Within DFT (PBE), a (100)-oriented surface of ε-Au₃In (7.1 Å thin film) is found to have a density of states within about 0.2 eV of the Fermi level of 0.389 states/eV per atom.

Within DFT (LDA), a (112̄0)-oriented surface of dibarium nitride (space group R3̄m, No. 166) (7.9 Å thin film) (remark: doubtful) is found to have a density of states within about 0.2 eV of the Fermi level of 0.161 states/eV per atom.